We ran r2SCAN on Nb migration by the vacancy mechanism in WSi2 (I4/mmm) (on W's site, paired with a vacancy of W) (remark: this method missed its lab check; may not be converged with the cell's size; a structure wasn't relaxed in its final electronic state; an upper bound) and found that its extrinsic diffusion activation energy (fixed vacancy concentration) is 7.08 eV.
When the Fᵢ defect in orthorhombic IrSi (iridium silicide) (Pnma) (additional low-lying site, F in 1-fold Si coordination, offset by 1.07 Å from the nearest unrelaxed Si position) is calculated with r2SCAN, the minimum F-Si distance is 1.68 Å.
We ran RPBE//rev-vdW-DF2 on *CCHCH₂CHCCHCHC + *O → *CCHCHCHCCHCHC + *OH on Pt(111) and found that its ΔE‡ from the separately adsorbed reactants is 1.44 eV.
When a single Pt adatom on 4H-SiC(0001), with one H on each top Si atom is calculated with r2SCAN+rVV10 (remark: this method missed its lab check on barriers; it has partly or wholly broken a bond of the surface), the lowest-barrier direction's hop activation energy is 0.267 eV.
When vanadium (V, which isn't a vacancy) on Hf's site in HfSiO4 (I41/amd) (charge 0, spin 1/2, about D2d symmetry) is calculated with r2SCAN on HSE06 geometries, the N↑ − N↓ summed over all Hf atoms is 0.00 electrons, the N↑ − N↓ summed over all O atoms is -0.06 electrons, the N↑ − N↓ summed over all Si atoms is 0.00 electrons and the N↑ − N↓ summed over all V atoms is 1.05 electrons.
We ran PBEsol on r2SCAN geometries on Pt_Cu substitutional defect in amorphous Cu₅₀Zr₅₀ (averaged over sites) (remark: not checked against measurements; a learned potential made the glass) and found that its substitutional formation energy referenced to bulk Pt and bulk Cu is -1.71 eV.
We ran transition-state theory with Eckart tunneling on ωB97M-V//ωB97X-D3(BJ) on the gas-phase abstraction Co(Me-amd)2 + H → Co(CH3NC(CH2)NCH3)(Me-amd) + H2 (Me-amd: N,N'-dimethylacetamidinate) (remark: not checked against measurements) and found that its base-10 logarithm of the limiting high-pressure rate constant k_∞ in cm³ molecule⁻¹ s⁻¹ at 100 °C is -15.3, its base-10 logarithm of the limiting high-pressure rate constant k_∞ in cm³ molecule⁻¹ s⁻¹ at 200 °C is -14.4, its base-10 logarithm of the limiting high-pressure rate constant k_∞ in cm³ molecule⁻¹ s⁻¹ at 300 °C is -13.8 and its base-10 logarithm of the limiting high-pressure rate constant k_∞ in cm³ molecule⁻¹ s⁻¹ at 400 °C is -13.2.
When an N vacancy near the interface of pseudomorphic Al0.25Ga0.75N on GaN(0001) (0.9 Å into the GaN from interface 2, the N face, (000-1), of GaN against Al0.25Ga0.75N, total charge +2, reaction: H in the N vacancy → the vacancy + H on a nearby anion) is calculated with r2SCAN (remark: one path at one site in one model; only H's modes are counted; not checked against measurements), the ΔZPE of the forward barrier for H is 0.011 eV, the ZPE correction to the forward barrier (D) is 0.008 eV, the ZPE correction to the reverse activation energy (H) is -0.154 eV, the ZPE correction to the reverse activation energy (D) is -0.109 eV, the ZPE(final state) − ZPE(initial state), H isotope is 0.165 eV and the reaction-energy shift from zero-point motion for ²H is 0.116 eV.
When an N dangling bond (backed by two Si) with added F near the interface of Si3N4 on the polar faces of GaN (5.4 Å into the amorphous Si3N4 from interface 1, the Ga face, (0001), of GaN against Si3N4) is calculated with HSE06 (remark: one site in one model; the site was built around H, so may be tight; a lower structure may be missing; the passivant doesn't stay bonded at the defect; the defect moves or rebonds away from this site; not checked against measurements), the E_bind(F) referenced to F interstitial 4.7 Å deep in a-Si₃N₄, E_F = (E_V + E_C)/2 of GaN, positive for binding is 0.17 eV and the binding energy of F relative to an interstitial F 4.7 Å into the amorphous Si₃N₄, E_F at the conduction-band minimum of GaN (positive = bound) is -0.68 eV.
When the reaction Al(N(CH3)2)2* → Al(N(CH3)2)* + N(CH3)2* on Al/Cu-terminated η2-CuAl(001) (axes b < c < a) is calculated with harmonic transition-state theory on r2SCAN+rVV10//rev-vdW-DF2 (remark: the same calculation in rev-vdW-DF2 missed its lab check on barriers; the barrier may be too low, as DFT didn't follow the whole path), the log10 k_f(200 °C) in s⁻¹ is -1.2, the log10 k_f(300 °C) in s⁻¹ is 1.4, the log10 k_f(400 °C) in s⁻¹ is 3.2 and the log10 of the site-normalized backward rate constant in s⁻¹ at unit coverages, 300 °C is 6.2.
We ran transition-state theory on rev-vdW-DF2 on an isolated Ni adatom on clean β-Mo₂N(001) (remark: the same calculation in r2SCAN+rVV10 missed its lab check on barriers) and found that its hopping rate per path in the second easiest direction at 25 °C is 0.00011 s⁻¹, its hopping rate per path in the second easiest direction at 100 °C is 0.20 s⁻¹, its hopping rate per path in the second easiest direction at 250 °C is 1000 s⁻¹ and its hopping rate per path in the second easiest direction at 400 °C is 120000 s⁻¹.
We ran r2SCAN+rVV10 on the etch step (*Si)2(*SiH)SiI + I2(g) → (*Si)(*SiH)SiI2 + *SiI (I2 breaking the Si-Si back bond) on silicon (100) surface in the 2×1 reconstruction with one hydrogen atom at each end of every dimer (periodic slab with a lateral area of 1.18 nm²) (remark: this method missed its lab check on barriers; a lower path may exist) and found that its reaction barrier measured from the adsorbed initial state is 1.54 eV, its saddle-point energy relative to the separated-reactant asymptote is 1.13 eV, its activation energy of the reverse reaction is 0.57 eV and its overall activation barrier ΔE‡ (largest uphill difference between any state and a subsequent one) is 1.54 eV.
When a Zn atom (neighbours O at 1.95, 1.97, 2.03 and 2.07 Å; nearest metal Zn at 2.93 Å; 5.41 Å from the defect) at an O vacancy holding one H (charge 0; as H on metal; the missing O was bonded to 1 In and 2 Ga; nearest metals Ga at 1.7 Å, In at 2.2 Å, Ga at 2.9 Å, Ga at 3.2 Å and Ga at 3.6 Å) in amorphous In-Ga-Zn oxide (In:Ga:Zn = 1:4:1) is calculated with r2SCAN (remark: a learned potential made the glass; it may ionize in a larger cell; this form is never the stable one in HSE06), the integrated s spin density within the atom's PAW sphere is 0.006 electrons, the p component of the local spin magnetization in the PAW sphere is 0.005 electrons and the atomic d spin population ρ_d within the PAW radius is 0.007 electrons.
We ran optB88-vdW//rev-vdW-DF2 on the reaction MoH2(cyclo[CCHCHCHCH])(Cp)* → MoH2(Cp)* + cyclo[CCHCHCHCH]* on Mo/Si-terminated tetragonal MoSi2(110) (remark: this method puts whole depositions too far uphill; an adsorbate's ring lies on the surface, and has nearly left its metal) and found that its Δ_rE for separately adsorbed species is 0.51 eV.
When polar orthorhombic (Pca21) ZrO₂ with Sn on 6.25% of the cation sites (Zr₃₀Sn₂O₆₄ SQS (one configuration), (001) film strained biaxially by +2%, collective polarization reversal, o-t-o path) is calculated with HSE06 on r2SCAN+rVV10 geometries (remark: not checked against measurements; the band's highest image may be no saddle; the tetragonal structure is no minimum here, so the path may pass by others), the polarization switching barrier is 38.4 meV per formula unit.
When the gas-phase protolysis Ta(CH3)(NH2)2Cl2 + NH3 → Ta(NH2)3Cl2 + CH4 is calculated with transition-state theory with Eckart tunneling on ωB97M-V//ωB97X-D3(BJ) (remark: this method missed its lab check on rates), the base-10 logarithm of the limiting high-pressure rate constant k_∞ in cm³ molecule⁻¹ s⁻¹ at 100 °C is -20.6, the base-10 logarithm of the limiting high-pressure rate constant k_∞ in cm³ molecule⁻¹ s⁻¹ at 200 °C is -19.4, the base-10 logarithm of the limiting high-pressure rate constant k_∞ in cm³ molecule⁻¹ s⁻¹ at 300 °C is -18.6 and the base-10 logarithm of the limiting high-pressure rate constant k_∞ in cm³ molecule⁻¹ s⁻¹ at 400 °C is -17.9.
We ran r2SCAN on Si on La's site next to interstitial H in hexagonal La2O3 (P-3m1) (charge 0, Cs symmetry, atom: the defect's H, with 5 La and 7 O as neighbours) and found that its Einstein frequency along the stiffest axis (all other atoms fixed) is 1093 cm⁻¹, its Einstein wavenumber along the intermediate principal axis (all other atoms fixed) is 888 cm⁻¹ and its ν̃_E (softest axis, all other atoms fixed) is 770 cm⁻¹.
When the band of the C-C stretch of CH bonded to two C and Rh (mixed with the skeletal bend at Rh bonded to two C and 9 Rh; the 2nd highest in wavenumber of 3 such; one mode per cell) at the reacting site after the step RuCp2 → Ru(C5H5)* + C5H5* on bare Rh(111) (1.0 nm² cell) is calculated with rev-vdW-DF2 (remark: such values missed their lab check in r2SCAN+rVV10; the product may have lower forms), the ν̃_harm is 971 cm⁻¹.
When rock-salt ZnO with 1 Be for Zn in 16 formula units (stress-free, space group R3m, pseudocubic axes a ≤ b ≤ c) is calculated with r2SCAN+rVV10 (remark: this method missed its lab check), the frequency of the soft mode polarized along a is 269 cm⁻¹, the ω_soft (E ∥ b) is 269 cm⁻¹, the frequency of the soft mode polarized along c is 269 cm⁻¹, the soft-mode dielectric strength normalised to the sum over all polar phonons (E ∥ a) is 0.23, the proportion of the ionic dielectric response along b arising from the soft phonon is 0.23 and the soft-mode fraction of the ionic dielectric tensor component ε_ion,cc is 0.23.
When the band of the rock of CH3 bonded to C (mixed with the rock of CH3 bonded to N; rock of CH2 bonded to C and N; the highest in wavenumber of 3 such; 2 modes per cell) at the reacting site after the step Hf(NEtMe)4 → Hf(NEtMe)3* + NEtMe* on bare β-Si3N4(0001) (1.5 nm² cell) is calculated with PBEsol (remark: such values missed their lab check in r2SCAN+rVV10; the product may have lower forms), the intensity-weighted average harmonic wavenumber is 1178 cm⁻¹.
When Zr in place of one Ni atom in the top plane of the ferromagnetic Ni(111) surface is calculated with RPBE on rescaled rev-vdW-DF2 geometries (remark: the same calculation in rev-vdW-DF2 missed its lab check on pure metals), the Zr-on-Ni substitutional formation energy E_form with chemical potentials from the elemental solids (Ni ferromagnetic) is -1.36 eV and the solute segregation energy (zero at the corresponding site 4.0 Å deep, negative where this site is more stable) is -0.55 eV.
We ran harmonic transition-state theory on optB88-vdW//rev-vdW-DF2 on the reaction Mo(PhMe)2* → Mo(PhMe)* + PhMe* on Mo(110) precovered with 9.1 H per nm² (1.75 nm² cell) (remark: the same calculation in rev-vdW-DF2 missed its lab check on clean surfaces' barriers; the path may rise further; only an estimate, as no saddle converged; may be too fast, as any rise to the separated fragments isn't counted) and found that its log10 k_f(200 °C) in s⁻¹ is 2.6, its log10 k_f(300 °C) in s⁻¹ is 4.3 and its log10 k_f(400 °C) in s⁻¹ is 5.4.
When Pt/Cu(110) (single adatom, 3% biaxial tensile strain) is calculated with transition-state theory on RPBE with r2SCAN+rVV10's prefactor (remark: not checked against measurements; the adatom is metastable, as it's lower once it enters or rearranges the surface; the prefactor is assumed, and may be tenfold off), the surface exchange rate per path for the adatom at 25 °C is 2.8e+06 s⁻¹, the surface exchange rate per path for the adatom at 100 °C is 4.1e+07 s⁻¹, the surface exchange rate per path for the adatom at 250 °C is 8.7e+08 s⁻¹ and the surface exchange rate per path for the adatom at 400 °C is 4.7e+09 s⁻¹.
We ran harmonic transition-state theory on RPBE//rev-vdW-DF2 on the reaction Ni(CH2CHCH2)(Cp)* → Ni(CH2CHCH)(Cp)* + H* on Al/Ni-terminated NiAl(110) precovered with 22.4 Ni per nm² (simulation cell of 0.94 nm² in the surface plane) (remark: the surface itself rearranges; may include the slab's own magnetism; the program warned about an electronic state; an adsorbate's ring lies on the surface, and has nearly left its metal; an adsorbed state may be short-lived; the layer rearranges into a higher form than its reference, and a lower one may exist; only an estimate, as no saddle converged; may be too fast, as any rise to the separated fragments isn't counted) and found that its log10 k_f(200 °C) in s⁻¹ is 6.3, its log10 k_f(300 °C) in s⁻¹ is 7.4 and its log10 k_f(400 °C) in s⁻¹ is 8.2.
We ran RPBE on rescaled r2SCAN geometries on a free-standing 0.84 nm thick (110) film of ZrSi2 (Cmcm) (14 atomic layers, both faces Si-terminated and cut 0.37 Å above the next Si layer, 300 K, current along [001]) (remark: not checked against measurements) and found that its Sharvin conductance per unit width is 4.16 G₀/nm, its ballistic conductance normalised to cross-sectional area is 0.383 ×10¹⁵ S/m², its ballistic conductance per unit area relative to bulk is 1.01 and its fraction of bulk conductivity at the same constant scattering time is 0.597.
We ran r2SCAN on cleavage on the (0001) plane of CrSi2 (P6222) (C40 structure) (remark: this method missed its lab check; leaves out plastic flow and lattice trapping) and found that its Griffith critical stress intensity factor K_Ic is 1.23 MPa m^0.5.
We ran LDA on r2SCAN+rVV10 geometries on a hexagonal wurtzite Al₀.₆₇Sc₀.₃₃N(0001) slab between the Ta-terminated (111) surfaces of two TaN electrodes shorted together (8 cation planes thick, ordered alloy with zigzag chains of the rarer cation, rock-salt TaN strained to fit the film, abrupt single-domain model, polarized from bottom to top, with one N vacancy in the outermost layer at the bottom interface, one per 55 Å², neutral cell) (remark: not checked against measurements; the electrode is strained by up to 5.4%; an electrode reconstructed) and found that its vacancy formation energy E_f (N₂ reference at 0 K, no correction) is 3.22 eV.
When an O atom (bonded to 2 In and 2 Ga; 2.89 Å from the defect) at an O vacancy holding one H (charge +1; as H on metal; the missing O was bonded to 1 In and 2 Ga; nearest metals Ga at 1.7 Å, In at 2.1 Å, Ga at 2.3 Å, Ga at 3.2 Å and Ga at 3.4 Å) in amorphous In-Ga oxide (In:Ga = 1:5) is calculated with r2SCAN (remark: not checked against measurements; a learned potential made the glass; without the cell's charged background, about 0.2 eV higher per unit of positive charge; with the core hole its sign may differ), the initial-state ΔBE(O 1s) vs. the O mean in the defect-free film is 0.50 eV and the initial-state ΔBE(O 1s) vs. the same atom without the defect is 0.06 eV.
We ran LAK on r2SCAN geometries on an In atom (with a share of the trapped electrons; neighbours O at 2.08, 2.15, 2.19 and 2.35 Å; nearest metal In at 2.93 Å; 2.26 Å from the defect) at interstitial H (charge -1; as a hydroxyl; nearest metals Zn at 2.2 Å, In at 2.3 Å, In at 2.4 Å, In at 2.6 Å and Zn at 2.7 Å) in amorphous indium-zinc oxide (2:1 In:Zn) (remark: such values missed their lab check, which had only other elements; a learned potential made the glass; it may ionize in a larger cell; metals trap two of the electrons, and in HSE06 such forms are almost never as stable as charge +1; includes a lasting rearrangement of the glass) and found that its ¹¹⁵In quadrupolar coupling constant C_Q is -303 MHz and its quadrupole asymmetry parameter η is 0.68.
We ran PBEsol ΔSCF on r2SCAN geometries on interstitial H in zinc-blende ZnS (F-43m) (charge +1, atom: Zn with 3 S at 2.25 Å, 2.1 Å from the defect) (remark: such values missed their lab check, which had only other elements) and found that its Zn 2p core-level shift relative to the perfect crystal is 1.04 eV.
We ran HSE06 on the In_{Hf}–Nb_{Hf} center in baddeleyite-type HfO₂ (charge -1, spin 1/2, about C1 symmetry, nucleus: Hf with 7 O at 2.05 to 2.25 Å, 3.3 Å from the atom with the most spin) and found that its atomic spin population (Voronoi partitioning) is 0.000 electrons and its N_d↑ − N_d↓ in the atom's PAW sphere is -0.001 electrons.
When a triply Ge-backbonded Ge dangling-bond defect with additional F close to where GeO₂ meets the (001) face of germanium (d_int = 0.8 Å (in Ge, from interface #1)) is calculated with HSE06 (remark: one site in one model; the site was built around H, so may be tight; a lower structure may be missing; not checked against measurements), the binding energy E_b referenced to an isolated F atom, positive for a bound state, with the defect charge unchanged at 0 is 4.29 eV, the energy gained on binding a free fluorine atom when the Fermi level lies at the valence band maximum of germanium is 4.29 eV, the F binding energy with respect to the isolated atom, Fermi energy at the centre of the Ge band gap (positive if binding is favourable) is 4.01 eV and the E_b vs. free F atom (E_F = E_C of Ge, positive if bound) is 3.68 eV.